SnGa$_{4}$O$_{8}$ (#12), conduction-band electrons; r2SCAN + spin-orbit coupling; Seebeck coefficient at 600 K and a carrier concentration of 1e+18 cm⁻³ -420 μV K⁻¹; Seebeck coefficient at 600 K and a carrier concentration of 1e+19 cm⁻³ -228 μV K⁻¹; Seebeck coefficient at 600 K and a carrier concentration of 1e+20 cm⁻³ -78 μV K⁻¹
AgPSe (#62), holes in the valence band; HSE06 + spin-orbit coupling; Seebeck coefficient at 600 K and a carrier concentration of 1e+18 cm⁻³ -53 μV K⁻¹; Seebeck coefficient at 600 K and a carrier concentration of 1e+19 cm⁻³ -26 μV K⁻¹; Seebeck coefficient at 600 K and a carrier concentration of 1e+20 cm⁻³ 99 μV K⁻¹; Seebeck coefficient at 600 K and a carrier concentration of 1e+21 cm⁻³ 48 μV K⁻¹
BiMgSr$_{2}$Sb (#36), conduction-band electrons; HSE06 + spin-orbit coupling; Seebeck coefficient at 600 K and a carrier concentration of 1e+18 cm⁻³ -467 μV K⁻¹; Seebeck coefficient at 600 K and a carrier concentration of 1e+19 cm⁻³ -272 μV K⁻¹; Seebeck coefficient at 600 K and a carrier concentration of 1e+20 cm⁻³ -108 μV K⁻¹
Pd$_{3}$CaO$_{4}$ (#223), conduction-band electrons; r2SCAN + spin-orbit coupling (remark: The undoped crystal's own electrons and holes change the coefficient by 10 μV/K or more up to 10²⁰ per cm³ at 300 K, up to 10²¹ at 600 K and up to 10²¹ at 900 K, and the second set's often at heavier doping and lower temperature too. Those values, of which some even have their sign reversed, hang on the overlap, and on giving electrons and holes the same relaxation time. r2SCAN can close a real gap); Seebeck coefficient at 600 K and a carrier concentration of 1e+18 cm⁻³ 19 μV K⁻¹; Seebeck coefficient at 600 K and a carrier concentration of 1e+19 cm⁻³ 18 μV K⁻¹; Seebeck coefficient at 600 K and a carrier concentration of 1e+20 cm⁻³ 6 μV K⁻¹; Seebeck coefficient at 600 K and a carrier concentration of 1e+21 cm⁻³ -55 μV K⁻¹
LaSe$_{2}$ (#129), conduction-band electrons; r2SCAN + spin-orbit coupling (remark: The undoped crystal's own electrons and holes change the coefficient by 10 μV/K or more up to 10²¹ per cm³ at 300 K, up to 10²¹ at 600 K and up to 10²¹ at 900 K, and the second set's often at heavier doping and lower temperature too. Those values, of which some even have their sign reversed, hang on the overlap, and on giving electrons and holes the same relaxation time. r2SCAN can close a real gap); Seebeck coefficient at 600 K and a carrier concentration of 1e+18 cm⁻³ 2 μV K⁻¹; Seebeck coefficient at 600 K and a carrier concentration of 1e+19 cm⁻³ 2 μV K⁻¹; Seebeck coefficient at 600 K and a carrier concentration of 1e+20 cm⁻³ 2 μV K⁻¹; Seebeck coefficient at 600 K and a carrier concentration of 1e+21 cm⁻³ 4 μV K⁻¹
2H delafossite CoAgO$_{2}$, holes in the valence band; r2SCAN+U + spin-orbit coupling; Seebeck coefficient at 600 K and a carrier concentration of 1e+18 cm⁻³ 876 μV K⁻¹; Seebeck coefficient at 600 K and a carrier concentration of 1e+19 cm⁻³ 678 μV K⁻¹; Seebeck coefficient at 600 K and a carrier concentration of 1e+20 cm⁻³ 480 μV K⁻¹; Seebeck coefficient at 600 K and a carrier concentration of 1e+21 cm⁻³ 280 μV K⁻¹
PdK$_{2}$H$_{4}$ (#139), conduction-band electrons; r2SCAN + spin-orbit coupling; Seebeck coefficient at 600 K and a carrier concentration of 1e+18 cm⁻³ -618 μV K⁻¹; Seebeck coefficient at 600 K and a carrier concentration of 1e+19 cm⁻³ -421 μV K⁻¹; Seebeck coefficient at 600 K and a carrier concentration of 1e+20 cm⁻³ -237 μV K⁻¹; Seebeck coefficient at 600 K and a carrier concentration of 1e+21 cm⁻³ -97 μV K⁻¹
V$_{2}$Zn$_{3}$O$_{8}$ (#64), conduction-band electrons; HSE06 + spin-orbit coupling; Seebeck coefficient at 600 K and a carrier concentration of 1e+18 cm⁻³ -796 μV K⁻¹; Seebeck coefficient at 600 K and a carrier concentration of 1e+19 cm⁻³ -598 μV K⁻¹; Seebeck coefficient at 600 K and a carrier concentration of 1e+20 cm⁻³ -400 μV K⁻¹; Seebeck coefficient at 600 K and a carrier concentration of 1e+21 cm⁻³ -203 μV K⁻¹
monoclinic double perovskite NbYSr$_{2}$O$_{6}$, holes in the valence band; r2SCAN + spin-orbit coupling (remark: The holes are so heavy that they may hop rather than move in bands, which the calculation assumes); Seebeck coefficient at 600 K and a carrier concentration of 1e+18 cm⁻³ 861 μV K⁻¹; Seebeck coefficient at 600 K and a carrier concentration of 1e+19 cm⁻³ 663 μV K⁻¹; Seebeck coefficient at 600 K and a carrier concentration of 1e+20 cm⁻³ 464 μV K⁻¹; Seebeck coefficient at 600 K and a carrier concentration of 1e+21 cm⁻³ 267 μV K⁻¹
WMg$_{3}$O$_{6}$ (#148), conduction-band electrons; HSE06 + spin-orbit coupling; Seebeck coefficient at 600 K and a carrier concentration of 1e+18 cm⁻³ -822 μV K⁻¹; Seebeck coefficient at 600 K and a carrier concentration of 1e+19 cm⁻³ -623 μV K⁻¹; Seebeck coefficient at 600 K and a carrier concentration of 1e+20 cm⁻³ -425 μV K⁻¹; Seebeck coefficient at 600 K and a carrier concentration of 1e+21 cm⁻³ -228 μV K⁻¹
Y2RhSbO7 (Imma), holes; HSE06 + spin-orbit coupling; Seebeck coefficient at 600 K and a carrier concentration of 1e+18 cm⁻³ 647 μV K⁻¹; Seebeck coefficient at 600 K and a carrier concentration of 1e+19 cm⁻³ 449 μV K⁻¹; Seebeck coefficient at 600 K and a carrier concentration of 1e+20 cm⁻³ 255 μV K⁻¹; Seebeck coefficient at 600 K and a carrier concentration of 1e+21 cm⁻³ 89 μV K⁻¹
V$_{2}$O$_{5}$ (#12), holes in the valence band; HSE06 + spin-orbit coupling; Seebeck coefficient at 600 K and a carrier concentration of 1e+18 cm⁻³ 807 μV K⁻¹; Seebeck coefficient at 600 K and a carrier concentration of 1e+19 cm⁻³ 609 μV K⁻¹; Seebeck coefficient at 600 K and a carrier concentration of 1e+20 cm⁻³ 411 μV K⁻¹; Seebeck coefficient at 600 K and a carrier concentration of 1e+21 cm⁻³ 214 μV K⁻¹